DFT results

vdW-DF run on La2CoPtGe4 (space group #38), (110)-oriented surface, 6.1 Å slab finished: work function = 3.62 eV
PET-OMat-S (machine-learned potential) run on Ag3CuAl2 (space group #156), Ga_Al (site 2 of 2), substitution level 1/8 finished: substitution energy = 0.09 eV
r2SCAN meta-GGA run on Sc2CoAs (space group #38), Zn_As, substitution level 1/6 finished: substitution energy = 2.54 eV
r2SCAN meta-GGA run on NaBa2Ta3O9 (space group #164) finished: density of states within about 0.4 eV of the Fermi level = 0.196 states/eV per atom
r2SCAN meta-GGA run on Ag2Al (space group P2/m), Mg substituting for Ag (next to 10 Ag and 2 Al), 1 in 16 finished: density of states within about 0.4 eV of the Fermi level = 0.246 states/eV per atom
GGA-PBEsol run on KV3Sb5 (space group #191), Va_V^{×}, relative to the pure elements, supercell of 27 atoms finished: formation energy = 1.31 eV
HSE06+D3 run on SnPt2Se6 (space group P-31m), sheet, 2 layers (remark: doubtful) finished: hole mass (harmonic mean over directions) = 1.016 m_e
GGA-PBEsol run on LaYNi4Sn2 (space group P-6m2) finished: lattice constant a = 4.343 Å, lattice constant c = 8.866 Å